DFT (r2SCAN) predicts that an O atom (bonded to 2 Ga and 1 Zn; 3.27 Å from the defect) at an O vacancy (charge +2; the missing O was bonded to 2 Ga and 1 Zn; nearest metals Zn at 1.8 Å, Ga at 2.0 Å, Ga at 2.4 Å, Ga at 3.0 Å and Zn at 3.2 Å) in amorphous GaZnO_x (Ga/Zn = 1/1) (remark: not checked against measurements; a learned potential made the glass; without the cell's charged background, about 0.2 eV higher per unit of positive charge; with the core hole its sign may differ) has an initial-state O 1s core-level binding energy shift relative to the O average in the defect-free film of 0.60 eV and an O 1s binding energy shift without final-state effects, relative to the same atom in the absence of the defect of 0.22 eV.